compound; space group; theory; remark; result
orthorhombic Au2Sr; Imma; r²SCAN; -; "interband contribution to ε_2 at 0.5 eV 42; interband contribution to ε_2 at 0.75 eV 20; interband contribution to ε_2 at 1 eV 10; interband contribution to ε_2 at 1.25 eV 6.9; interband contribution to ε_2 at 1.5 eV 6.9; interband contribution to ε_2 at 2 eV 13"
tetragonal InPtSb; P4/nmm; r²SCAN; -; "interband contribution to ε_2 at 3 eV 16; interband contribution to ε_2 at 5 eV 9.3"
triclinic C20H26N4NiO8; P-1; r2SCAN+rVV10; -; "nickel electric field gradient (V_zz) -19.9 ×10²¹ V/m²; (V_xx − V_yy)/V_zz at the Ni site 0.32; magnitude of C_Q(Ni) 77.8 MHz; highest NQR transition frequency for Ni 39.5 MHz"
orthorhombic Ba6Si2Bi; Immm; r²SCAN; -; "Ba 5d partial density of states at the Fermi level per eV per Ba atom 0.27; Si 3p partial density of states at the Fermi level per eV per Si atom 0.071; Bi 6s partial density of states at the Fermi level per eV per Bi atom 0.003; Bi 6p partial density of states at the Fermi level per eV per Bi atom 0.027"
tetragonal Fe5Mn2SiB2; P4/mbm; r²SCAN; -; calculated band-gap energy 0.0 eV
tetragonal Ni12TiSi3; P4/mmm; r²SCAN; -; K_0 233 GPa
CaRhPtSi2; I-4m2; r²SCAN; -; cell volume per atom 17 Å³/atom
Ti5C3As2; R-3m; r²SCAN; metallic, and in good metals electrons carry most of the heat; "electronic contribution to the thermal conductivity (WF law, PBEsol, 300 K) 24 W/(m·K); bulk modulus divided by modulus of rigidity 2.14; longitudinal sound velocity 7.50 km s⁻¹; transverse sound velocity 4.02 km s⁻¹; mean sound speed 4.49 km s⁻¹; Debye temperature (Θ_D) 575 K; minimum phonon thermal conductivity 1.6 W/(m·K)"
dolomite-type CaSnB2O6; -; r²SCAN; -; K_0 129 GPa
tetragonal RhCaP; I41md; r²SCAN; -; ΔE_f -1.1 eV atom⁻¹
orthorhombic ThCuKS3; Cmcm; r²SCAN; -; "rigidity modulus 17.3 GPa; elastic modulus (E) 44.7 GPa; Poisson's ratio 0.29; density 4.75 g/cm^3; hydrostatic bulk modulus 30.2 GPa; universal anisotropy index (5G_V/G_R + K_V/K_R − 6) 6.9"
monoclinic Bi6Sr4Se13; P21/m; r2SCAN shifted to the HSE06 gap + spin-orbit coupling; -; "calculated absorption onset energy minus bandgap 0.00 eV; direct absorption edge (α = 10 μm⁻¹) 1.52 eV; absorption coefficient at 589 nm from direct transitions 39 per μm; maximum theoretical PV efficiency for a 0.5-micrometer-thick absorber (direct absorption only) 14.0 %"
AgMnAuO4; Imma; r2SCAN+U; -; K_0 128 GPa
tetragonal CuPdLaGe2; I-4m2; r²SCAN; -; density of states at the Fermi level 0.36 per eV per atom
tetragonal WLi2F6; P42/mnm; r2SCAN+U; -; "energy above the convex hull 0.0 meV atom⁻¹; density 5.17 g/cm^3"
MoSbOF9; P21/c; r2SCAN+rVV10; -; "density of states effective mass for electrons 21 m0; conduction-band effective DOS at room temperature 2.4e+21 cm⁻³; spacing of the two lowest CBs 0.00 eV; hole density-of-states effective mass 28 m0; valence-band effective DOS at room temperature 3.8e+21 cm⁻³; valence-band separation E_v1 − E_v2 0.00 eV"